a (1 1 0)-oriented cubic Pd$_{2}$AuZn surface (Fm$\bar{3}$m, No. 225) (8.8 Å film) was studied in HSE06 (remark: doubtful: it includes the strain energy of another functional's geometry), where its surface formation energy equals 1.13 J/m².